* CoNiAs [P4/nmm]: r2SCAN lattice constant a 3.569 Å, lattice constant c 5.732 Å, density 8.758 g/cm³, mean distance to the nearest neighbour 2.284 Å, mean distance from As to its 5 nearest neighbours 2.303 Å